Computed values

We ran r²SCAN on CoTl<sub>3</sub>Na<sub>3</sub>O<sub>8</sub> (space group R-3m) and found that its effective hole mass parallel to the ab plane is 2.1 m₀. We ran r²SCAN+rVV10 on HoTbCs<sub>2</sub>S<sub>4</sub> (space group P-3m1) and found that its valence-band separation E<sub>v1</sub> − E<sub>v2</sub> is 0.00 eV. When SnZnBa<sub>2</sub>N (space group P2<sub>1</sub>/m) is calculated with r²SCAN+rVV10, the calculated E<sub>gap</sub> with SO coupling is 0.00 eV. We ran r²SCAN+U on FeSnSbO6 (space group P42nm) and found that its effective hole mass parallel to the ab plane is 1.6 m₀ and its hole effective mass along the c axis is 2.1 m₀. We ran r²SCAN on IrCoScSi<sub>2</sub> (space group I-4m2) and found that its calculated bandgap is 0.0 eV. When AgSbS (space group Pnma) is calculated with r²SCAN+rVV10 shifted to the HSE06 gap, the refractive index n<sub>a</sub> at 589 nm is 3.28, the b-axis refractive index at 589 nm is 3.40 and the c-axis refractive index at 589 nm is 3.63. We ran r²SCAN on ZnNiSc<sub>2</sub>C (space group P4/mmm) and found that its real dielectric function ε<sub>1</sub>(633 nm) is 4.7 and its imaginary part of the dielectric constant at a wavelength of 633 nm is 14. When K<sub>5</sub>ClF<sub>4</sub> (space group R-3m) is calculated with r²SCAN + spin-orbit coupling, the spin splitting ΔE<sub>VB</sub> is 0.00 meV, the α (VB spin splitting) is 0.00 eV Å, the energy separation of the spin-split conduction bands is 0.00 meV and the conduction-band spin-splitting coefficient α is 0.00 eV Å. We ran r²SCAN on AlPdHf<sub>2</sub> (space group P4/nmm) and found that its E<sub>form</sub> is -0.5 eV/atom. We ran r²SCAN on Zn<sub>4</sub>Ir<sub>4</sub>Ba<sub>3</sub> (space group I-43m) and found that its R(450 nm) is 47 %, its R(550 nm) is 59 %, its R(633 nm) is 62 % and its R(650 nm) is 63 %. When ZnCuPd<sub>2</sub> (space group P4/mmm) is calculated with r²SCAN, the V<sub>zz</sub>(Pd) is -0.06 ×10²¹ V/m², the palladium electric field gradient (EFG) asymmetry parameter is 0.00, the absolute value of eQV_zz/h at the palladium nucleus is 0.982 MHz, the highest Pd NQR frequency is 0.295 MHz, the V<sub>zz</sub>(Cu) is 0.67 ×10²¹ V/m² and the copper electric field gradient (EFG) asymmetry parameter is 0.00. We ran r²SCAN+rVV10 on C<sub>13</sub>H<sub>6</sub>F<sub>5</sub>NO<sub>2</sub> (space group P-1) and found that its m*<sub>DOS</sub> (electrons) is 3.4 m₀, its CB effective density of states at 300 K is 1.5e+20 cm^-3, its splitting between the lowest and second-lowest conduction bands is 0.16 eV, its effective mass of holes is 14 m₀, its hole density-of-states effective mass is 15 m₀ and its effective density of states in the valence band at 300 K is 1.4e+21 cm^-3. When Ga2Ge2O7 (space group P21/c) is calculated with r²SCAN, the mean Ga Bader volume is 8.0 Å3, the mean Ge Bader volume is 7.3 Å3 and the mean O Bader volume is 14.4 Å3. We ran r²SCAN+rVV10 shifted to the HSE06 gap on C<sub>16</sub>H<sub>20</sub>S<sub>2</sub> (space group C222<sub>1</sub>) and found that its refractive index n<sub>a</sub> at 589 nm is 1.86, its b-axis refractive index at 589 nm is 1.76 and its c-axis refractive index at 589 nm is 1.85. We ran r²SCAN on Zn<sub>3</sub>Cu<sub>7</sub>Ni<sub>2</sub> (space group I4/mmm) and found that its nearest-neighbour bond length d(Cu–Zn) is 2.53 angstrom and its nearest-neighbour bond length d(Ni–Cu) is 2.53 angstrom. We ran r²SCAN on TaPbNaO<sub>5</sub> (space group C2/c) and found that its hole effective mass m<sub>h</sub>* at 8° to the [101] axis is 1.5 m₀, its m<sub>h</sub>* along b is 5.3 m₀ and its hole effective mass m<sub>h</sub>* at 15° to the [10−1] axis is 9.2 m₀.